Calculated properties

Crystal; System; Functional; Remark; Result
a-SiOCN containing 11 at.% H (Si₄₀O₄₀N₁₈C₁₀H₁₄ cell); one triplet O2 molecule, most favorable site in one cell, center to nearest glass atom 2.77 Å before insertion, shortest contact after insertion 2.52 Å for O–H, no thermal motion; r²SCAN+rVV10; "the glass is a bond-switching model; the search can miss sites where the gas takes an electron or reacts"; "Bader charge of the molecule -0.02 e; share of the free molecule's spin that stays on it 0.99; bond length in the molecule 1.224 Å; largest displacement of an atom of the glass 0.03 Å; strain energy of the glass 0.00 eV"
bare Ru(0001) versus amorphous Ta2O5 with 4.7 OH per nm²; "initial uptake of bis(ethylcyclopentadienyl)ruthenium after the inhibitor 3-hexyne (100 Pa; a full layer wherever it stays), precursor at 10 Pa"; transition-state theory on rev-vdW-DF2//r²SCAN+rVV10 (no better than guessing on published processes); "this method missed its lab check on sticking probabilities; first steps on ideal surfaces, not a film's selectivity; one patch of a glass that a learned potential made; the slab has a lower form; this approach missed its lab check on selectivity; uptake on Ru(0001) is rough"; "log10 of the uptake rate on Ru(0001) over that on Ta2O5 (150 °C) -8.8; log10 of the uptake rate on Ru(0001) over that on Ta2O5 (250 °C) -7.3; log10 of the uptake rate on Ru(0001) over that on Ta2O5 (350 °C) -6.0"